First-principles data

According to LC-ωPBE-D3(BJ)/SMD//B3LYP-D4, the aqueous cleavage of the Si-N bond of SiF3-N(SiH3)2 (a cluster model of silicon nitride) by H2PO4⁻ (3 further explicit waters, etchant at 1 mol/L, associative path) (remark: this method missed its lab check; the change with temperature is unreliable; another path, with a much lower barrier, may be taken instead; ωB97M-V's Si-N barriers are far below those from measured etch rates) has a log10 of the Eyring rate constant per bond (s⁻¹) at 80 °C and 1 M etchant of 6.0 and a log10 of the Eyring rate constant per bond (s⁻¹) at 160 °C and 1 M etchant of 5.4.